According to PBEsol, Fe7Ir (P4/mmm) has a net magnetic moment μ of 2.18 μ_B/atom.
At the PBEsol level, RuAg6Pd2 (Immm) (remark: doubtful) shows a net magnetic moment μ of 0.21 μ_B/atom.
At the HSE06 level, NaSr2Fe2N3 (Cc) (on the lattice of NaBa2Fe2N3) shows a net magnetic moment μ of 0.00 μ_B/atom.
According to r²SCAN, CoAg7 (No. 225) (keeping the CoPd7 lattice) has a net magnetic moment μ of 0.25 μ_B/atom.
According to PBEsol+SOC, Mg4Rh2CoAu (R-3m) has a net magnetic moment μ of 0.08 μ_B/atom.
According to MVS, Co2AuSn (No. 123) (-1% (100) biaxial strain) has a net magnetic moment μ of 0.62 μ_B/atom.
According to PBEsol, Ni8Zn (No. 139) (-2% [110] uniaxial strain) has a net magnetic moment μ of 0.40 μ_B/atom.
At the PBEsol level, Co2CuAl (P4/mmm) shows a net magnetic moment μ of 0.48 μ_B/atom.
At the v2-sregTM level, GaCoF6 (No. 148) (+0.75% [0001] uniaxial strain) shows a net magnetic moment μ of 0.50 μ_B/atom.
At the r²SCAN-L level, RuAg2Cu3 (No. 156) (+1.2% (0001) biaxial strain) (remark: doubtful) shows a net magnetic moment μ of 0.15 μ_B/atom.
According to PBEsol+SOC, NpPd2Si2 (No. 139) has a net magnetic moment μ of 0.00 μ_B/atom.
According to MS-PBEl, barium chromate(V) (No. 166) (+1.5% (10-10) biaxial strain) has a net magnetic moment μ of 0.15 μ_B/atom.
According to r²SCAN, SrSb2Co2O7 (No. 5) has a net magnetic moment μ of 0.00 μ_B/atom.
At the r²SCAN level, ScMnSe3 (No. 62) shows a net magnetic moment μ of 0.80 μ_B/atom.
At the TASK level, LaCr2AlO6 (R3) (remark: not the ground state) shows a net magnetic moment μ of 0.60 μ_B/atom.
At the OFR2 level, HfZrCr6N8 (Fmmm) (remark: not the ground state) shows a net magnetic moment μ of 1.06 μ_B/atom.
At the LDA level, MnPdSb4 (No. 10) (parallel magnetic moments) shows a net magnetic moment μ of 0.00 μ_B/atom.
At the r²SCAN+SOC level, NaFeO6I (P312) (at 5 GPa) shows a net magnetic moment μ of 0.22 μ_B/atom.
At the r²SCAN level, Ba4MgCr5O15 (No. 10) shows a net magnetic moment μ of 0.40 μ_B/atom.
According to rev-vdW-DF2, FeWO4Cl (No. 59) (spin spiral with a rotation angle of 90°) has a net magnetic moment μ of 0.00 μ_B/atom.
At the PBE+U level, RbFe2F5 (Imma) shows a net magnetic moment μ of 0.00 μ_B/atom.
According to BLYP, ZrIrCo4 (No. 216) (+0.5% [001] uniaxial strain) has a net magnetic moment μ of 1.00 μ_B/atom.
At the TM level, Ti2NbTe4 (No. 12) (+2.25% (001) biaxial strain) shows a net magnetic moment μ of 0.14 μ_B/atom.
At the HSE06 level, LaFe2Sn (P63/mmc) (on the lattice of LaFe2Ge) shows a net magnetic moment μ of 1.03 μ_B/atom.